Tutton's salt Tl2Fe(SO4)2·6H2O by r²SCAN+U -> local magnetic moment on Fe 3.48 μ_B
tetragonal Y2Cu3Zn4Al (space group P-4m2) by r2SCAN meta-GGA -> bare conduction-electron plasma energy E_p 5.96 eV, lowest unscreened intraband plasma energy over electric-field directions 4.36 eV, lowest plasmon excitation energy 13.29 eV, −ε_1/ε_2 at 633 nm 1.6, total solar absorptance of an opaque surface 27 %, luminous transmittance T_lum for a 10 nm thin film 48 %
tetragonal CeCo2P2 (space group I4/mmm) by r2SCAN meta-GGA -> total solar absorptance of an opaque surface 46 %, luminous transmittance T_lum for a 10 nm thin film 21 %, spectral extent of optical hyperbolicity 0.00 eV, interband ε_2 averaged over 800–2500 nm 33
orthorhombic RbSeH·H2O (space group Cmc2_1) by r²SCAN+rVV10 shifted to the HSE06 gap -> refractive index for 589 nm light polarised parallel to the a-axis 1.77, n_b(589 nm) 1.74, refractive index along the c axis at 589 nm 1.76